Computed values

ωB97X-D3(BJ) gives the vapor-phase oxidative addition (OA) step PtCl2(CO) + SiHCl3 → PtH(SiCl3)Cl2(CO) (remark: a species has a lower, rearranged form) a Hirshfeld charge at the Pt center of the product of 0.35 e. RPBE-D3//r2SCAN+rVV10 predicts that Zr(NEtMe)4 adsorbed on bare In0.5Ga0.5As(110) (coverage 0.51 per nm², intact) (remark: the same calculation in r2SCAN+rVV10 missed its lab check; the alloy is an ordered stand-in) has an adsorption energy, negative when adsorption is favourable of -1.47 eV. DD-PBE0 on HSE06 geometries gives Cr on Zn's site in wurtzite ZnO in P63mc (charge +1, spin 3/2, about Cs symmetry, nucleus: Zn with 4 O at 1.95 to 2.05 Å, 3.21 Å from the atom with the most spin) (remark: the isotropic part lacks core polarization) a ⁶⁷Zn isotropic hyperfine interaction A_iso of 1.46 MHz and an axial hyperfine parameter b(⁶⁷Zn) (where A∥ = a + 2b) of 0.18 MHz. r2SCAN+rVV10 on r2SCAN geometries gives one impact of a neutral 15 eV Ar atom on clean amorphous InGaZnO4 surface (incident along the normal, aimed at a point 0.1 Å from the middle of the widest gap between the top atoms, on a line that passes 1.13 Å from O 1.8 Å below the top and 1.83 Å from Zn 2.4 Å below the top, slab at 0 K, at the moment of the greatest force on the projectile) (remark: not checked against measurements; one trajectory, not a mean; a learned potential made the glass) a P.E. w.r.t. the resting slab and a non-interacting projectile of 3.46 eV. HSE06 gives zirconium-site niobium adjacent to zirconium-site yttrium in monoclinic zirconium dioxide (charge +1, spin 1/2, about C1 symmetry, nucleus: O with 3 Zr at 2.03 to 2.17 Å, 2.77 Å from the atom with the most spin) an isotropic part of the ¹⁷O hyperfine tensor of -9.58 MHz, a ¹⁷O dipolar hyperfine coupling T (A∥ = a_iso + 2T) of -9.53 MHz, a ¹⁷O quadrupole coupling constant of -1.31 MHz, a quadrupolar asymmetry parameter ηQ of 0.76, a spin-up minus spin-down electron count in the atom's Voronoi cell of 0.055 electrons and a PAW-sphere s spin population of the atom of 0.002 electrons. r2SCAN+rVV10 gives an N atom (bonded to 2 C and Sn; one of 2 alike) of intact adsorbed Sn(NMe2)4 on bare Al(111) surface (coverage 0.91 per nm²) (remark: partly dissociated, with a bond stretched by over 18%; at best metastable, as a reacted form is lower) a minimum N–C bond length of 1.44 Å, a d_max(N–C) of 1.45 Å, a N–Sn bond length of 2.07 Å and a vertical position with respect to the top non-H surface atom prior to adsorption of 4.2 Å. HSE06 on r2SCAN geometries gives an O atom (bonded to 4 In; to 4 In and 1 Zn without the defect; 3.73 Å from the defect) at interstitial H (charge +1; as a hydroxyl; nearest metals In at 2.6 Å, In at 2.7 Å, In at 2.8 Å, In at 2.9 Å and In at 3.0 Å) in amorphous In-Zn oxide (In:Zn = 2:1) (remark: such values missed their lab check; a learned potential made the glass) a ¹⁷O QCC (C_Q) of 1.63 MHz. r2SCAN gives F interstitial in an amorphous Ga-Zn mixed oxide (Ga:Zn = 5:1 by moles of metal) (charge -1, as a fluoride ion, with F bonded to Ga at 1.96 Å, Zn at 2.23 Å) (remark: a learned potential made the glass) a maximum harmonic wavenumber ν̃_max of the defect atoms, host held fixed of 343 cm^-1 and a Bader charge on that F atom of -0.81 e. LAK on r2SCAN geometries predicts that an O atom (bonded to 3 Ga; 3.23 Å from the defect) at an O vacancy (charge 0; the missing O was bonded to 3 Ga; nearest metals Ga at 1.5 Å, Ga at 1.5 Å, Ga at 3.4 Å, Ga at 3.7 Å and Ga at 3.7 Å) in amorphous In-Ga oxide (In:Ga = 1:5) (remark: such values missed their lab check; a learned potential made the glass; includes a lasting rearrangement of the glass) has a ¹⁷O QCC (C_Q) of 5.41 MHz. PBEsol gives Ca and Zr co-doped wurtzite GaN (8.33% and 8.33% of cation sites, respectively) ((0001) film at +2% biaxial strain, one quasi-random Ga40Ca4Zr4N48 cell, lowest unconstrained path found for polarization reversal in 48 formula units) (remark: not checked against measurements) a ΔEsw (switching barrier) of 76.1 meV per formula unit. harmonic transition-state theory on RPBE//rev-vdW-DF2 gives Br transfer to the surface (WBr5* → WBr4* + Br*) on the Si-terminated (112) slab of tetragonal WSi2 with a preadsorbed H layer of 7.2 atoms nm⁻² (1.24 nm² cell) (remark: the layer rearranges into a higher form than its reference, and a lower one may exist; may be too fast, as any rise to the separated fragments isn't counted; the reactant is unbound in this method, so this means little) a log10 k_fwd (s⁻¹) at 200 °C of 13.0, a log10 k_fwd (s⁻¹) at 300 °C of 13.0 and a log10 k_fwd (s⁻¹) at 400 °C of 12.9. r2SCAN on r2SCAN+rVV10 geometries predicts that an O atom (in CH3O3S; bonded to S, and to Ga of the surface) of the adsorbed product of the step OH* + MeSO3H → O3SMe* + H2O on OH-terminated β-Ga2O3(010) with 5.8 terminal and 5.8 bridging hydroxyls per nm² (coverage 0.73 per nm²) (remark: the product may have lower forms) has a Bader atomic charge q(O) in the electronic ground state of -1.37 e, an O Bader charge (core-hole state, incl. hole charge) of -0.79 e and a Bader electrons gained by the adsorbate upon core-hole creation (overestimates the charge transfer) of 0.18. r2SCAN gives an O vacancy (charge 0) in amorphous InZnO_x (In/Zn = 1/2) (remark: not checked against measurements; a learned potential made the glass; with the core hole its sign may differ; some sites may ionize in a larger cell; some sites aren't minima in HSE06; some sites include a lasting rearrangement of the glass) an initial-state O 1s BE shift (avg. over O within 4 Å of the defect vs. same atoms without it, avg. of 26 sites) of 0.03 eV, a minimum over 26 defect sites of the mean initial-state O 1s core-level binding-energy shift of O atoms within 4 Å of the defect, relative to the same atoms without the defect of -0.08 eV, an initial-state ΔEB(O 1s) (mean for the defect's O neighbors within 4 Å, referenced to the same atoms in the defect-free cell, highest of 26 sites) of 0.16 eV and a 1σ scatter of initial-state O 1s core-level binding-energy shifts over 26 sites, each averaged over the O within 4 Å of the defect, with respect to the same atoms in the defect-free structure of 0.06 eV. r2SCAN gives an O atom (bonded to 2 Ga and 1 Zn; 2.80 Å from the defect) at interstitial H (charge -1; as H on metal; nearest metals Ga at 1.6 Å, Zn at 2.9 Å, Zn at 3.1 Å, Ga at 3.2 Å and Zn at 3.4 Å) in amorphous GaZnO_x (Ga/Zn = 1/2) (remark: not checked against measurements; a learned potential made the glass; usually not the lowest form at this charge; without the cell's charged background, about 0.2 eV higher per unit of positive charge; with the core hole its sign may differ) an O 1s binding energy shift in the initial-state approximation, relative to the O mean in the pristine film of -0.10 eV and a defect-induced initial-state shift in the O 1s binding energy of the same atom of -0.40 eV. HSE06//r2SCAN+rVV10 predicts that initially adsorbate-free bixbyite Y2O3(111) with 1.5 O per nm² swapped for S (1.94 nm² cell) has an energy of the highest occupied electronic state in the slab's upper half, with the vacuum level at zero of -6.09 eV and a lowest unoccupied state in the upper half of the slab, referenced to the vacuum level of -2.62 eV. r2SCAN on r2SCAN+rVV10 geometries gives a surface Al atom (bonded to H and 3 O; 0.6 Å above the adsorbate-free surface's top heavy atom) beside the adsorbed product of the step H2 → H* + H* (H2 dissociates at a bond to H) on bare α-Al2O3(0001) (coverage 0.73 per nm²) (remark: the product may have lower forms) a Bader atomic charge q(Al) in the electronic ground state of 2.41 e and an Al Bader charge (core-hole state, incl. hole charge) of 2.74 e. transition-state theory with Eckart tunneling on ωB97M-V//ωB97X-D3(BJ) gives the vapor-phase oxidative addition (OA) step RuCl4 + H2O → RuH(OH)Cl4 (remark: this method missed its lab check on rates; a ground state's spin is unsure; spin-contaminated; needs a change of spin, so may be far slower; may be far slower at low pressure; a path in another spin may be far faster) a base-10 logarithm of the bimolecular rate constant in cm³ molecule⁻¹ s⁻¹ for the triplet path at 100 °C in the high-pressure limit of -51.6, a base-10 logarithm of the bimolecular rate constant in cm³ molecule⁻¹ s⁻¹ for the triplet path at 200 °C in the high-pressure limit of -43.2, a base-10 logarithm of the bimolecular rate constant in cm³ molecule⁻¹ s⁻¹ for the triplet path at 300 °C in the high-pressure limit of -37.7 and a base-10 logarithm of the bimolecular rate constant in cm³ molecule⁻¹ s⁻¹ for the triplet path at 400 °C in the high-pressure limit of -33.8. G0W0@ωB97X-D3(BJ)//ωB97X-D3(BJ) predicts that gaseous AlOF (name: fluorooxoaluminium) has a vertical ionization energy from occupied level 1 (counted from the HOMO, degenerate levels as one) of 10.6 eV. r2SCAN ΔSCF on r2SCAN+rVV10 geometries gives a Cl atom (bonded to Hf; one of 4 alike) of intact adsorbed HfCl4 on Si(111)–OH (one Si–OH bond on each surface Si) (coverage 0.87 per nm²) (remark: not checked against measurements; an idealized termination) a Cl 2p3/2 core-level shift (CLS) from the line of Cl bound to Hf in gas-phase HfCl4 of -2.87 eV, an initial-state component of the Cl 2p3/2 binding energy shift with respect to Cl bound to Hf in gaseous HfCl4 of -1.61 eV and a final-state term of ΔBE(Cl 2p3/2) vs. gas-phase HfCl4 (reference Cl bonded to Hf) of -1.26 eV. DD-PBE0 on HSE06 geometries predicts that nitrogen-site carbon adjacent to a vacancy on the nitrogen sublattice in c-boron nitride (charge -1, spin 1/2, about Cs symmetry, nucleus: C with 4 B at 1.56 to 1.59 Å, part of the defect, 3.86 Å from the atom with the most spin) has an isotropic HFCC for ¹³C of -3.26 MHz, an axial component b of the carbon-13 hyperfine tensor (A∥ = a + 2b) of 0.67 MHz and a spin-up minus spin-down electron count in the atom's Voronoi cell of -0.001 electrons. G0W0@ωB97X-D3(BJ)//ωB97X-D3(BJ) predicts that gaseous Pt(MeCp)Me (name: methyl(methylcyclopentadienyl)platinum) (remark: not checked against measurements; a ground state's spin is unsure) has a vertical ionization energy from occupied level 7 (counted from the HOMO, degenerate levels as one) of 11.3 eV, a vertical ionization energy from occupied level 8 (counted from the HOMO, degenerate levels as one) of 12.8 eV, a vertical ionization energy from occupied level 9 (counted from the HOMO, degenerate levels as one) of 13.2 eV, a vertical ionization energy from occupied level 10 (counted from the HOMO, degenerate levels as one) of 13.2 eV, a vertical ionization energy from occupied level 11 (counted from the HOMO, degenerate levels as one) of 13.6 eV and a vertical ionization energy from occupied level 12 (counted from the HOMO, degenerate levels as one) of 14.6 eV. binary-encounter-Bethe (BEB) theory on G0W0 levels//ωB97X-D3(BJ) gives gaseous c-C5HF7 (name: 1,3,3,4,4,5,5-heptafluorocyclopentene) (remark: not checked against measurements) a total cross section for ionization by electron impact at 100 eV of 15.7 Å², a total cross section for ionization by electron impact at 200 eV of 14.4 Å², a total cross section for ionization by electron impact at 500 eV of 9.48 Å² and a total cross section for ionization by electron impact at 1000 eV of 6.03 Å². ωB97X-D3(BJ) gives the gas-phase ligand-exchange reaction Ta(CH3)3I2 + Al(CH3)3 → Ta(CH3)4I + Al(CH3)2I a Ta–C internuclear separation for the new bond in the first-listed product of 2.15 Å, a Mayer bond order of the first product's new tantalum–carbon bond of 1.11, a Hirshfeld atomic charge of tantalum in product 1 of 0.69 e, a length of the newly formed Al–I bond in the second product of 2.47 Å, a Mayer bond order of the new Al-I bond in the second product of 1.13 and a Hirshfeld charge on Al in the second product of 0.53 e. PBE0-D3(BJ)//ωB97X-D3(BJ) gives the gas-phase dissociation LaCl3(PMe3) → LaCl3 + PMe3 (remark: not checked against measurements) a BDE at 0 K of 1.33 eV. RPBE predicts that diffusion of the pair of substitutional Ru and a vacancy on Al sites along the Σ3 (112)[1-10] symmetric tilt grain boundary in L12 Al3Sc (remark: not checked against measurements) has an E_seg relative to the same defect in bulk Al3Sc (negative = bound) of -0.33 eV. harmonic transition-state theory on optB88-vdW//rev-vdW-DF2 gives the reaction CH3CH2C* → CH3CHC* + H* on Al/Cu-terminated θ-CuAl2(101) (remark: the same calculation in rev-vdW-DF2 missed its lab check on barriers) a log10 k_fwd (s⁻¹) at 200 °C of 3.0, a log10 k_fwd (s⁻¹) at 300 °C of 4.7, a log10 k_fwd (s⁻¹) at 400 °C of 5.9 and a log10 kb (s⁻¹ per site, unit coverages) at 300 °C of 3.5. r2SCAN gives the 15 O atoms (those within 4 Å of the defect) at an O vacancy holding one H (charge -1; as H on metal; the missing O was bonded to 2 Ga; nearest metals Ga at 1.4 Å, Ga at 1.7 Å, Ga at 2.6 Å, In at 2.9 Å and In at 3.5 Å) in amorphous InGaO_x (In/Ga = 1/2) (remark: not checked against measurements; a learned potential made the glass; metals trap two of the electrons, and in HSE06 such forms are almost never as stable as charge +1; without the cell's charged background, about 0.2 eV higher per unit of positive charge) an initial-state ⟨EB(defect) − EB(no defect)⟩ for the O 1s level of the same atoms of -0.14 eV. HSE06 gives interstitial O near the a-Al2O3/a-InGa3Zn2O8 interface (2.2 Å into the amorphous InGa3Zn2O8 from interface 1, bonded to 1 Al + 1 In + 1 Zn at charge +2, bonded to 2 Al + 1 Ga + 1 Zn at charge -2) (remark: one site in one model; a metastable level; the defect moves or rebonds away from this site; not converged with the cell's size; its depth differs with its charge; this method missed its lab check) a -1/-2 trap level above the valence band edge of amorphous InGa3Zn2O8 of 1.02 eV, a depth of the (-1/-2) defect level below the conduction band edge of amorphous InGa3Zn2O8 of 1.84 eV, a -1/-2 trap level above the valence band edge of amorphous Al2O3 of 0.77 eV and a depth of the (-1/-2) defect level below the conduction band edge of amorphous Al2O3 of 4.67 eV. r2SCAN+rVV10 gives the reaction H2S(g) → SH* + H* (dissociative adsorption; SH goes to the Al atom and H to the As atom) at two bonded surface atoms (bare Al and bare As) on clean AlAs(110) (1.36 nm² cell) (remark: its k-points omit Γ, so the gap may be too wide) a highest occupied level of the slab relative to the vacuum level before the reaction of -5.81 eV and a lowest unoccupied energy level of the starting slab with respect to vacuum of -3.96 eV. PBE0-D3(BJ)/SMD//B3LYP-D4 gives water attack on cluster-modeled SiO2 (Si(OH)2F-OSiH3) with Si-O bond rupture in aqueous solution (6 further explicit waters, in pure water, associative path) (remark: this method missed its lab check; the change with temperature is unreliable) a log10 of the pseudo-first-order Eyring rate constant per bond in s⁻¹ at 80 °C in pure water of 4.2 and a log10 of the pseudo-first-order Eyring rate constant per bond in s⁻¹ at 160 °C in pure water of 4.0. rev-vdW-DF2 gives NH2NH(ads) on N(CH3)2-precovered Mo(110) with a N(CH3)2 areal density of 4.5 × 10^14 cm⁻² (1.12 nm² cell) (remark: the layer rearranges into a higher form than its reference, and a lower one may exist) a shortest N-Mo distance (adsorbate N, surface Mo) of 2.14 Å, a nitrogen–hydrogen bond length in the adsorbate of 1.03 Å and a nitrogen–nitrogen bond length in the adsorbate of 1.45 Å. LAK on r2SCAN geometries predicts that an O atom (bonded to 1 In and 2 Ga; 3.73 Å from the defect) at an O vacancy with one H 2.2 Å away (charge -1; as H on metal; the missing O was bonded to 2 In and 2 Ga; the metals nearest to the vacant site are In at 1.5 Å, Zn at 1.7 Å, In at 2.3 Å, Ga at 2.8 Å and Ga at 3.7 Å) in amorphous indium gallium zinc oxide with an atomic ratio of In:Ga:Zn = 4:2:3 (remark: such values missed their lab check; a learned potential made the glass; metals trap two of the electrons, and in HSE06 such forms are almost never as stable as charge +1; the sign means little, as η is near 1) has a ¹⁷O QCC (C_Q) of 2.97 MHz.